compound & case & theory & remark & result \\
\hline
isobutane adsorbed on hydroxylated α-Al2O3(0001), with 15.3 bridging OH per nm² & coverage 0.73 per nm², intact & r2SCAN+rVV10 & not checked against measurements & E_slab+ads − E_slab − E_ads,free -0.37 eV \\
SiCl₂F₂ adsorbed on the Co/Si termination of CoSi(100) & - & optB88-vdW//rev-vdW-DF2 & the same calculation in rev-vdW-DF2 missed its lab check; an adsorbed state has a lower form, perhaps behind a barrier & chemisorption or physisorption energy (negative if bound) -0.58 eV; formation energy relative to HF(g), SiH₄(g), HCl(g) and H₂(g) -4.87 eV \\
HCl on α-cristobalite SiO₂ (101) with 4.9 F per square nanometre & adsorbed as the whole molecule, 0.61 per square nanometre & RPA@PBEsol//r2SCAN+rVV10 & not checked against measurements & E_slab+ads − E_slab − E_ads,free -0.15 eV \\
adsorbed SiClI₃ on the Si-terminated (011) surface of MnP-type RhSi (axis convention b < a < c) & - & rev-vdW-DF2 & this method missed its lab check; some starts fell apart, so it may be short-lived & chemisorption or physisorption energy (negative if bound) -0.95 eV; formation energy relative to HCl(g), SiH₄(g), HI(g) and H₂(g) -3.71 eV \\